MnCo2Al (Fm-3m) | LDA | density of states N(E) averaged over approximately EF ± 0.4 eV 0.771 states/eV per atom | spin polarization near the Fermi level 71.22 % | largest local magnetic moment (spin contribution) 2.501 μB
tetragonal Ba2PdAg3Sb4 (P-4m2, #115) | PBEsol | density of states N(E) averaged over approximately EF ± 0.4 eV 0.404 states/eV per atom
1T-SiTe2, substitutional bromine impurity at the tellurium site, 1 in 18 | optPBE-vdW | density of states N(E) averaged over approximately EF ± 0.4 eV 0.451 states/eV per atom
Ga2Al2N3P (R3m), neutral N vacancy (site 3 of 3), 32-atom cell | HSE06 | density of states N(E) averaged over approximately EF ± 0.4 eV 0.129 states/eV per atom
MoVS4, substitutional iodine impurity at the sulfur site (next to 2 Mo and 1 V) in a sheet, 1 in 24 | r²SCAN | density of states N(E) averaged over approximately EF ± 0.4 eV 0.425 states/eV per atom
monoclinic ZrTi3V2Si6 (Pm, #6), neutral nitrogen interstitial defect, 24-atom cell | PBEsol | density of states N(E) averaged over approximately EF ± 0.4 eV 0.632 states/eV per atom
monoclinic Sc4PSe2S (P2/m, #10), neutral phosphorus antisite on the selenium site (site 1 of 2), 32-atom cell | PBEsol | density of states N(E) averaged over approximately EF ± 0.4 eV 0.433 states/eV per atom
tetragonal Ca2IrInN (P4/mmm, #123) | LDA | density of states N(E) averaged over approximately EF ± 0.4 eV 0.453 states/eV per atom
Ni2Cu3AlIn4 (Cm) | HISS | density of states N(E) averaged over approximately EF ± 0.4 eV 0.232 states/eV per atom
BaCa2LaNi (P4/mmm) | r²SCAN+rVV10 | density of states N(E) averaged over approximately EF ± 0.4 eV 0.884 states/eV per atom
hexagonal CaZnSi (P6_3/mmc, #194), substitutional lithium impurity at the zinc site, 1 in 8 | HSE06 | density of states N(E) averaged over approximately EF ± 0.4 eV 0.178 states/eV per atom
Ni3Si (Pm-3m), Ru substituting for Ni, 1 in 24 | r²SCAN | density of states N(E) averaged over approximately EF ± 0.4 eV 0.689 states/eV per atom